First-principles data

crystal  space group  case  theory  result
tetragonal HfO$_{6}$Pb$_{2}$Ti  P4/mmm, #123  Pmmm initial structure  PBEsol  ΔE$_{f}$ -2.5 eV/atom
rhombohedral ordered Sn$_{0.75}$Si$_{0.25}$  R3m, #160  -  SevenNet-l3i5 (machine-learned potential)  mean atomic volume 32 Å^3/atom